Simulation summary

Task: estimate the rev-vdW-DF2 result for Cd1 S2 Sn1 [P4/nmm].
Answer: mean atomic volume 29.5 Å^3/atom